DFT results

- Cu₂ZnSnS₄ (CZTS) (I4̄, no. 82), (101) slab: r²SCAN surface energy 0.51 J/m2
- ZnYAsO (P4/nmm, no. 129): r2SCAN+rVV10, without spin-orbit coupling, over all directions electron effective mass 0.49 m_e
- Sn₃Mn₂O₈ (P6₃mc, no. 186): r2SCAN+U magnetic moment 0.00 μB/atom
- ordered InSb₀.₅P₀.₅ (I4̄2d, no. 122): the study of doping limits (r2SCAN, against HSE06's band edges) n-type doping limit below the conduction-band bottom -0.89 eV, p-type doping limit above the valence-band top -0.56 eV